Simulation summary

At the r²SCAN+rVV10 level, GaSbO4 in Cmmm shows a magnetic moment per atom of 0.00 Bohr magnetons per atom.

According to r2SCAN, Al3BO6 in Cm has a magnetic moment per atom of 0.00 Bohr magnetons per atom.

At the r2SCAN level, Dy6Ni16Si7 in Fm-3m (remark: 4f moments left out) shows a magnetic moment per atom of 0.00 Bohr magnetons per atom.

At the r²SCAN+rVV10 level, PaAg3Te4 in P-43m shows a magnetic moment per atom of 0.00 Bohr magnetons per atom.

According to PBE, Mo2Hf in Fd-3m has a magnetic moment per atom of 0.00 Bohr magnetons per atom.

At the r2SCAN level, CoTbGe3 in I4mm (remark: 4f moments left out) shows a magnetic moment per atom of 0.00 Bohr magnetons per atom.

At the r²SCAN+rVV10 level, cubic zinc indium sulfide in Fd-3m shows a magnetic moment per atom of 0.00 Bohr magnetons per atom.

According to r²SCAN+rVV10, Sr3La5In8 in Pm-3m has a magnetic moment per atom of 0.06 Bohr magnetons per atom.

According to r2SCAN, SrGeN2 in I-42d has a magnetic moment per atom of 0.00 Bohr magnetons per atom.

According to r2SCAN, BeTa3B5 in Amm2 has a magnetic moment per atom of 0.00 Bohr magnetons per atom.

At the r2SCAN level, Ca3Si4 in P-4m2 shows a magnetic moment per atom of 0.00 Bohr magnetons per atom.

According to PBE, B1 lutetium monoselenide has a magnetic moment per atom of 0.00 Bohr magnetons per atom.

According to r²SCAN+rVV10, half-Heusler IrHfSb has a magnetic moment per atom of 0.00 Bohr magnetons per atom.

At the r²SCAN+rVV10 level, AlSrLi3S4 in P2_1/m shows a magnetic moment per atom of 0.00 Bohr magnetons per atom.

According to r²SCAN+rVV10, KTaO3 (potassium tantalate) in Pm-3m has a magnetic moment per atom of 0.00 Bohr magnetons per atom.

According to optB86b-vdW, NaAs4O6Br in P6/mmm has a magnetic moment per atom of 0.00 Bohr magnetons per atom.

According to PBE, Co2EuP2 in I4/mmm has a magnetic moment per atom of 0.00 Bohr magnetons per atom.

According to r²SCAN+rVV10, Hf3CsH4Te2 in P4/mmm has a magnetic moment per atom of 0.00 Bohr magnetons per atom.

At the r2SCAN level, LaHfTa5Mo3 in Cmcm shows a magnetic moment per atom of 0.00 Bohr magnetons per atom.

At the r2SCAN level, Ni2MgTbSb2 in R3m (remark: 4f moments left out) shows a magnetic moment per atom of 0.00 Bohr magnetons per atom.

At the r²SCAN+rVV10 level, RbSiHS in P2_1/m shows a magnetic moment per atom of 0.00 Bohr magnetons per atom.

According to PBEsol, ErTaOs2 in P4/mmm (remark: 4f moments left out) has a magnetic moment per atom of 0.00 Bohr magnetons per atom.

At the r2SCAN level, WLiRbO4 in I-4 shows a magnetic moment per atom of 0.00 Bohr magnetons per atom.

According to r2SCAN, Ag2MoO4 in Fd-3m has a magnetic moment per atom of 0.00 Bohr magnetons per atom.

At the r2SCAN level, RhSiAs in P2_1/c shows a magnetic moment per atom of 0.00 Bohr magnetons per atom.

According to r2SCAN, ZnLiRbO2 in C2/c has a magnetic moment per atom of 0.00 Bohr magnetons per atom.

According to r2SCAN, Pb2RbF5 in Cccm has a magnetic moment per atom of 0.00 Bohr magnetons per atom.

According to r²SCAN+rVV10, CuPbBS3 in P2_13 has a magnetic moment per atom of 0.00 Bohr magnetons per atom.

According to r2SCAN, CsLiWO4 (cesium lithium tungstate) in C222_1 has a magnetic moment per atom of 0.00 Bohr magnetons per atom.

According to r²SCAN+rVV10, Ba2PbB6O12 in R-3 has a magnetic moment per atom of 0.00 Bohr magnetons per atom.

According to LDA, W3V7Si6 in P-62m has a magnetic moment per atom of 0.00 Bohr magnetons per atom.

According to r²SCAN+rVV10, NiAs-type PbPt has a magnetic moment per atom of 0.00 Bohr magnetons per atom.